DFT results

DFT (r2SCAN) predicts that the (0001) surface of RhNi3 [P63/mmc] (8.2 Å film) has a vacuum work function of 4.99 eV. hybrid DFT (HSE06) predicts that a neutral Hf-on-Zr antisite defect in HfZrO4 [I4_1md, no. 109] (periodic cell with 48 atoms) has a theoretical largest energy gap near the Fermi level of 5.984 eV and a theoretical gap between the highest occupied and lowest unoccupied levels of 5.984 eV. TM predicts that LiCu2AgZrSe4 [P-42m] (remark: doubtful: the cell and its end members may not have kept one structure) has an alloy formation enthalpy from the P-43m parent compounds LiAg3ZrSe4 and LiCu3ZrSe4 of -14.35 meV/atom. rev-vdW-DF2 predicts that NaOsOCl4 [C2/m, no. 12] has a theoretical energy band gap of 0.00 eV. DFT (PBEsol) gives NbCoSi [P-62m] a density of states within about 0.4 eV of the Fermi energy of 0.859 states/eV per atom. r2SCAN+SOC gives a substitutional B impurity at the C site (next to 4 Si) in Ge3Si11C2 [P1, no. 1] (substituted fraction x = 1/4) (remark: doubtful: it includes the strain energy of another functional's geometry) a substitution energy of -0.90 eV. HISS gives a (11-20) slab of V4AuC2S [P-6m2, no. 187] (7.5-Å-thick slab) a density of states within about 0.2 eV of the Fermi energy of 0.308 states/eV per atom. hybrid DFT (HSE06) gives a substitutional Y impurity at the La site (9-fold site) in La2Pt2Ge3 [P2_1/m, no. 11] (substituted fraction x = 1/8) a density of states within about 0.4 eV of the Fermi energy of 0.287 states/eV per atom. vdW-DF3-opt2 predicts that Y2ScInN4 [Pmm2, no. 25] has a theoretical largest energy gap near the Fermi level of 0.780 eV and a theoretical gap between the highest occupied and lowest unoccupied levels of 0.780 eV. hybrid DFT (HSE06) gives a (0 1 0) slab of HfRuSi [Pnma, no. 62] (4.0-Å-thick slab) a vacuum work function of 4.38 eV. vdW-DF2 predicts that a neutral vacant Te site in Mg2Al2Se3Te2 [P-3m1, no. 164] (63-atom supercell, elemental reference states) (remark: doubtful: it includes the strain energy of another functional's geometry) has a ΔEf of 2.01 eV. OFR2 gives a substitutional S impurity at the N site (site 4 of 6) in ScGa2Al3N6 [P3m1, no. 156] (substituted fraction x = 1/18) a total spin magnetic moment of the cell of 0.956 Bohr magnetons and a max. atomic spin moment ms of 0.109 Bohr magnetons. mBEEF predicts that Mo4W2Si3 [C2, no. 5] has a density of states within about 0.4 eV of the Fermi energy of 0.449 states/eV per atom. DFT (LDA) predicts that a nanosheet of Lu2CCl2 [R-3m, no. 166] (1L nanosheet) has a theoretical direct gap Eg,dir of 0.977 eV. DFT (r2SCAN) predicts that CuZnHgBSe4 [C2, no. 5] (remark: doubtful: the cell and its end members may not have kept one structure) has an alloy formation enthalpy from the I-4 parent compounds CuHg2BSe4 and CuZn2BSe4 of -11.67 meV/atom. DFT (r2SCAN) predicts that Hf3ZrN4O2 [Amm2] has a V/N of 17.3 A^3/atom.